Calculated properties

formula, space group, case, method, result, measured
trigonal V5Ba5O14, "P-3m1, No. 164", -, mBEEF, density of states N(E) averaged over approximately E_F ± 0.4 eV 0.259 states/eV per atom; near-E_F spin polarization 98.82 %; maximum site-projected spin moment 2.119 Bohr magnetons, -
monoclinic CuRh5, "C2/m, No. 12", "(110) face, 13.6 Å film", AM05, work function Φ 4.43 eV, -
tetragonal Li4OCl2, "I4/mmm, No. 139", -, HSE06, crystal density 2.061 g/cm³; average nearest-neighbor distance 2.075 Å; average distance between Cl and its 9 nearest neighbours 2.691 Å, -
6H-RuBaO3, -, "K_Ba (site 1 of 2), 1 in 6", SevenNet-0 (machine-learned potential), energy of substitution 2.68 eV, -
Cd3HgTe4, Pmm2, -, HSE06, calculated maximum gap around the Fermi energy 1.058 eV; calculated occupied-unoccupied gap 1.058 eV, "Cd0.75Hg0.25Te (alloy, F-43m): optical gap 1.03 eV (film, electrodeposited, annealed at 300 C, optical absorption)"
tetragonal Au3TiMg2, "P4/mmm, No. 123", "(101) face, 6.0 Å film", TM, net magnetization 0.16 μB per atom, -
hexagonal Ga2Rh3Ca, "P6/mmm, No. 191", "Pb_Ga, 1 in 12", r2SCAN, density of states N(E) averaged over approximately E_F ± 0.4 eV 0.532 states/eV per atom, -
orthorhombic CuSrO2, -, "(100) face, 5.4 Å film", r²SCAN+D3(BJ)-ATM, work function Φ 2.98 eV, -